{"formula": "Re(0001) with 1.0 Cl/nm² on the terrace", "case": "etch step *ReCl2 + *Cl → ReCl3(g) (the Re is an adatom, and takes Cl from the terrace), 1.05 nm² cell", "xc": "r2SCAN+rVV10", "net Bader charge on the reacting Cl atom at the saddle point [e]": -0.52}
{"formula": "pristine W(110)", "case": "reaction Mo(PhEt)2 → C16H19Mo* + H* (by C-H scission; Mo(PhEt)2 = bis(ethylbenzene)molybdenum) at a full inhibitor layer of pyridine (bound by pyridine → C5H4N* + ½ H2; 4.7 per nm²), 1.48 nm² cell", "xc": "rev-vdW-DF2//r2SCAN+rVV10", "remark": "not checked against measurements; a structure isn't fully relaxed; the inhibitors move aside, over an unknown barrier", "transition-state energy referenced to the reactants at infinite separation [eV]": 1.51, "ΔE_TS, inhibited minus uninhibited surface, each at its best site [eV]": 4.76, "adsorbed-product state energy with respect to the isolated reactants [eV]": 0.97}
{"formula": "surface reaction Al(N(CH3)2)Cl2(ads) → AlCl2(ads) + N(CH3)2(ads) on IrAl(110), Al/Ir-terminated", "xc": "r2SCAN+rVV10//rev-vdW-DF2", "remark": "this method puts whole depositions too far uphill", "ΔE_rxn (species adsorbed separately) [eV]": 0.39}
{"formula": "adsorbed SiI3N(CH3)2 on the silicon-terminated (210) surface of TiSi (indexed with b < c < a)", "xc": "RPBE//rev-vdW-DF2", "remark": "the same calculation in rev-vdW-DF2 missed its lab check", "energy of adsorption (negative = exothermic) [eV]": 0.09, "formation energy against CH4(g), NH3(g), SiH4(g), HI(g) and H2(g) [eV]": 0.30}
{"formula": "Ge(100) (2×1) surface with two H per dimer, one on each dimer atom", "case": "reaction Ge-H* + BCl3 → Ge-BCl2* + HCl (ligand exchange on a hydrogen-ended surface), 1.28 nm² cell", "xc": "transition-state theory on ωB97M-V//r2SCAN+rVV10", "remark": "not checked against measurements", "log10 r (r in s⁻¹ per free site), from the gas phase at 1 Torr and 100 °C": -15.7, "log10 r (r in s⁻¹ per free site), from the gas phase at 1 Torr and 200 °C": -12.0, "log10 r (r in s⁻¹ per free site), from the gas phase at 1 Torr and 300 °C": -9.5, "log10 r (r in s⁻¹ per free site), from the gas phase at 1 Torr and 400 °C": -7.7, "log10 of the rate constant in s⁻¹ from the adsorbed state at 100 °C": -7.0, "log10 of the rate constant in s⁻¹ from the adsorbed state at 200 °C": -2.7}
{"formula": "wurtzite AlN", "sg": "P63mc", "case": "germanium atom occupying a nitrogen lattice site (GeN), charge +1, spin 1, about Cs symmetry, nucleus: Al with 3 N at 1.86 to 1.88 Å and 1 Ge at 2.28 Å, 2.28 Å from the atom with the most spin", "xc": "PBEsol on HSE06 geometries", "∫(ρ↑ − ρ↓) dV over the atom's Voronoi cell [electrons]": 0.059}
{"formula": "O-site F dopant in low-density a-InGaZnO4 (5.53 g/cc)", "case": "at an O site originally bonded to Ga at 1.90 Å, Zn at 2.02 Å, In at 2.11 Å, Zn at 2.12 Å", "xc": "HISS", "remark": "a learned potential made the glass; not checked against measurements; one site in one model; the ion has left its site, so it's more like an interstitial near a neutral vacancy; includes a lasting rearrangement of the glass", "transition level (-/+) below E_c [eV]": -0.11}
{"formula": "Cu-site S at the symmetric tilt grain boundary with (101) boundary plane and [010] tilt axis in θ-CuAl2", "case": "one solute atom per 0.92 nm²", "xc": "r2SCAN meta-GGA", "remark": "not checked against measurements; a lower structure of the clean boundary exists; the solute relaxes over 1 Å off that site", "E_seg at the most stable segregation site, relative to a substitutional site in bulk CuAl2 (negative if bound) [eV]": -0.55}